We ran PBEsol on r2SCAN+rVV10 geometries on rs-CaO (16-f.u. supercell, 1 Ca replaced with Be) (stress-free, space group R3m, pseudocubic axes a ≤ b ≤ c) (remark: not checked against measurements) and found that its a-axis Born effective charge averaged over the Ca atoms is 2.34 e, its average Born dynamical charge of Ca along b is 2.34 e, its ⟨Z*_cc⟩ of Ca is 2.34 e, its a-axis Born effective charge averaged over the Be atoms is 1.76 e, its average Born dynamical charge of Be along b is 1.76 e and its ⟨Z*_cc⟩ of Be is 1.76 e.

When perovskite CaTiO3 with 1 Na for Ca and 1 Nb for Ti in 8 formula units (one quasi-random cell, stress-free, space group P1, pseudocubic axes a ≤ b ≤ c) is calculated with PBEsol on r2SCAN+rVV10 geometries (remark: not checked against measurements), the a-axis Born effective charge averaged over the Ca atoms is 2.41 e, the average Born dynamical charge of Ca along b is 2.42 e, the ⟨Z*_cc⟩ of Ca is 2.48 e, the a-axis Born effective charge averaged over the Na atoms is 1.11 e, the average Born dynamical charge of Na along b is 1.16 e and the ⟨Z*_cc⟩ of Na is 1.06 e.